Computed values

Zn12Mg5Sr2 (R-3m) by DFT-r2SCAN -> intraband plasma frequency 3.92 eV, root-mean-square Fermi velocity 5.83 ×10⁵ m/s, ρ·λ 20.3 ×10⁻¹⁶ Ω m², smallest intraband plasma frequency 3.46 eV, maximum plasma energy ħω_p 4.12 eV, resistivity scaling figure of merit ρλ for the best axis 18.7 ×10⁻¹⁶ Ω m²
SnZnAu2 (Pmmn) by DFT-r2SCAN -> intraband plasma frequency 6.80 eV, root-mean-square Fermi velocity 10.7 ×10⁵ m/s, ρ·λ 11.7 ×10⁻¹⁶ Ω m², smallest intraband plasma frequency 6.11 eV, maximum plasma energy ħω_p 7.48 eV, resistivity scaling figure of merit ρλ for the best axis 10.1 ×10⁻¹⁶ Ω m²